Calculated properties

triclinic sodium titanium oxide Na₂Ti₁₂O₂₅ in P1, No. 1 / DFT-HSE06 / formation energy -3.1 eV per atom
rhombohedral lead tin oxide PbSnO₃ in R3̄, No. 148 / derived from AMSET without the carriers' screening of phonons (r2SCAN's bands fitted to HSE06's, with spin-orbit coupling), and from the phonons' Boltzmann equation (r2SCAN+rVV10) / peak figure of merit with electrons at 900 K for the lattice scaled from 300 K 0.228
cubic Cd₂Ge₃O₈ in P4₃32, No. 212 / G0W0 from r2SCAN, with spin-orbit coupling where it matters, at 300 K / density-of-states mass of the holes by G0W0 12.85 mₑ
tetragonal LaMnPN in P4/nmm, No. 129 / DFT-r2SCAN / bulk modulus 160 GPa
kesterite Ag₂ZnGeS₄, temperature: 300 / DFT-HSE06 / lattice thermal conductivity along c at 300 K by the Boltzmann equation in HSE06 0.99 W/(m K)
rhombohedral Sc₂Cu₅Ga₃ intermetallic in R3̄m, No. 166 / DFT-r2SCAN / formation energy -0.3 eV per atom
orthorhombic rhodium palladium boride RhPdB (1 0 1) surface in Fdd2, No. 43 / DFT-r2SCAN / surface energy 1.9 J/m²
tetragonal Mg₄Te₃Se in P4̄m2, No. 115 / r2SCAN+rVV10 / volume 31 Å³ per atom
orthorhombic strontium calcium germanide SrCaGe in Pnma, No. 62 / DFT-HSE06 / calculated band gap 0.9 eV
monoclinic sodium niobium oxide NaNb₃O₈ in P2₁/c, No. 14 / DFT-r2SCAN / share of the positive part of the expansion at 300 K that modes with a negative Grüneisen parameter cancel, by r2SCAN 1 % / mean linear thermal expansion at 300 K in the full quasi-harmonic approximation by r2SCAN 8.0 10⁻⁶/K / thermoelastic relaxation strength at 300 K by r2SCAN 6.29 parts per thousand
rhombohedral Ba₂SrTeO₆ in R3̄, No. 148, temperature: 300 / Boltzmann equation in the hybrid HSE06 / mean width of the phonons, as a share of their frequency, at 300 K by the Boltzmann equation in HSE06 8.36 %
Sc2CuGa3 in Pmm2 / DFT-r2SCAN / bulk modulus 96 GPa